First-principles data

Q: What does r²SCAN+rVV10 give for Ge₃O₉Sb₂ (P6₃/m)?
A: The E_exf per unit area is 44.5 meV/Å², the E_exf is 137 meV atom⁻¹ and the exfoliation energy of the unrelaxed monolayer is 56.3 meV/Å².

Task: estimate the r²SCAN+rVV10 result for BS (boron monosulfide) (R3̄m).
Answer: E_exf per unit area 18.2 meV/Å², E_exf 37 meV atom⁻¹, ionization potential of the 2D sheet 6.13 eV and monolayer electron affinity 2.88 eV

Task: estimate the r²SCAN+rVV10 result for BaF₄Ge (P4/nmm).
Answer: E_exf per unit area 18.9 meV/Å², E_exf 28 meV atom⁻¹, ionization potential of the 2D sheet 6.33 eV and monolayer electron affinity 1.10 eV

Task: estimate the r²SCAN+rVV10 result for C₁₄H₁₄CoN₈O₂ (P2₁/c).
Answer: E_exf per unit area 20.7 meV/Å², E_exf 17 meV atom⁻¹, ionization potential of the 2D sheet 5.41 eV, monolayer electron affinity 4.22 eV and monolayer thickness t (top to bottom atomic plane) 10.62 Å

Task: estimate the r²SCAN+rVV10 result for Nb₂NiTe₆ (C2/m).
Answer: E_exf per unit area 21.9 meV/Å², E_exf 87 meV atom⁻¹, monolayer DOS at EF 0.28 per eV per atom, monolayer band overlap 0.48 eV and work function W of the 2D sheet 4.86 eV

Task: estimate the r²SCAN+rVV10 result for La[B(OH)₄](SO₄)·H₂O (P1̄).
Answer: E_exf per unit area 41.5 meV/Å², E_exf 49 meV atom⁻¹, exfoliation energy of the unrelaxed monolayer 69.3 meV/Å², ionization potential of the 2D sheet 6.92 eV and monolayer electron affinity 1.28 eV

Task: estimate the r²SCAN+rVV10 result for Zr2AsS2 (R-3m).
Answer: E_exf per unit area 20.2 meV/Å², E_exf 49 meV atom⁻¹, monolayer DOS at EF 0.41 per eV per atom, work function W of the 2D sheet 5.33 eV and monolayer thickness t (top to bottom atomic plane) 6.10 Å

Q: What does r²SCAN+rVV10 give for Br₃Ca₂Cl (P3̄m1)?
A: The E_exf per unit area is 9.5 meV/Å², the E_exf is 48 meV atom⁻¹, the E_exf (lower-energy stacking) is 9.7 meV/Å², the ionization potential of the 2D sheet is 8.06 eV and the monolayer electron affinity is 2.41 eV.